When BaCa2Mg [P4/mmm] is calculated with WC, the mean density of states in a window of roughly ±0.2 eV centred on EF is 1.323 states/eV per atom and the average electron speed at the Fermi level is 2.629 10⁵ m/s.
We ran DFT-r2SCAN on Ni2GeS4 [Fd-3m] and found that its atomic volume is 16.7 Å3/atom.
We ran DFT-PBEsol on the (100) surface of Pb2HgF6 [Immm] (8.2 Å thick film) and found that its ionization potential (IP) is 6.50 eV.
We ran PET-OMat-S (machine-learned potential) on the (100) surface of Ta2VRu5 [Pbam] (10.7 Å thick film) and found that its E_surf is 2.82 J m-2.
When Cu_Al (site 2 of 2) in rhombohedral Al4C3 (1 in every 16 substituted) is calculated with WC (remark: doubtful), the net spin magnetization integrated over the cell is 0.349 μB and the maximum local spin moment is 0.062 μB.
When V_Cd^0 in MgCdZn4S6 [R3] (48-atom simulation cell) is calculated with DFT-r2SCAN, the computed largest energy gap near the Fermi level is 2.530 eV and the computed energy separation between the highest filled and lowest empty states is 0.000 eV.
When MgZnIn [P-6m2] is calculated with PET-OMat-S (machine-learned potential), the B0 is 50 GPa.
When the (100) surface of Cd3Zn2S3Te2 [I-4m2] (6.3 Å thick film) is calculated with DFT-r2SCAN, the computed electronic band gap is 1.40 eV.
We ran DFT-PBEsol on Cs6GaBAs4 [C2] and found that its me* is 0.32 m_e.
When a neutral La-on-Y antisite (site 4 of 5) in LaY14Zr [P4/mmm] (32-atom cell, from the pure elements) is calculated with DFT-PBEsol, the energy of formation is 0.03 eV.
We ran DFT-PBEsol on a neutral H interstitial in Ba5Pd2Sn [Fmmm] (32-atom cell) and found that its largest displacement magnitude among host-lattice atoms is 0.140 Å.
We ran PET-OMat-S (machine-learned potential) on V_Pd^0 in Rh4PdAl5 [P4/mmm] (40-atom supercell, elemental reference states) and found that its energy of formation is 1.74 eV.
When La_Sr in SrMg2InSn [I4mm] (1 in every 9 substituted) is calculated with AM05 (remark: doubtful: it includes the strain energy of another functional's geometry), the substitutional energy is 0.13 eV.
We ran DFT-PBEsol on CsKO8Br2 [R-3m] and found that its atomic volume is 18.6 Å3/atom.
We ran PET-OMat-S (machine-learned potential) on Zr3IrGa5 [P-62m] (remark: without LO-TO splitting) and found that its ω_max(Γ) is 224 cm^-1.
When Ca6VS8 [Fm-3m] is calculated with DFT-r2SCAN, the mean density of states in a window of roughly ±0.4 eV centred on EF is 0.271 states/eV per atom, the DOS spin polarization near EF is 99.40 % and the maximum local spin moment is 1.160 μB.
When IrCo2Al4 [Cmmm] is calculated with WC, the mean density of states in a window of roughly ±0.4 eV centred on EF is 0.475 states/eV per atom.
When In_Mg (site 2 of 2) in Mg3ZnO4 [C2/c] (1 in every 12 substituted) is calculated with PET-OMat-S (machine-learned potential), the substitutional energy is 4.94 eV.
When TiNbWAl [P4mm] is calculated with DFT-PBEsol, the enthalpy of formation is -0.23 eV per atom.
When Sc_Ti in TiFe4In [F-43m] (1 in every 4 substituted) is calculated with BEEF-vdW (remark: doubtful: it includes the strain energy of another functional's geometry), the substitutional energy is 0.01 eV.
Experimentally, undoped MoO3 (Pnma) has a band gap of 2.9 eV (direct). We ran DFT-HSE06 on Cr_Mo in MoO3-II (1 in every 8 substituted) and found that its computed largest energy gap near the Fermi level is 2.978 eV and its computed energy separation between the highest filled and lowest empty states is 2.978 eV.
We ran DFT-r2SCAN on In_Ga (next to 2 As and 2 Bi) in Ga4As3Bi [C2] (1 in every 24 substituted) and found that its substitutional energy is 0.42 eV.
When LaRh4Ge2 [P42/mnm] is calculated with DFT-PBEsol, the atomic volume is 16.5 Å3/atom.
We ran DFT-PBEsol on V_Si^0 (next to 2 Ge and 2 Si) in SiGe [P21/m] (48-atom simulation cell) and found that its average nearest-neighbor outward relaxation at the defect site is -0.551 Å and its largest displacement magnitude among host-lattice atoms is 2.126 Å.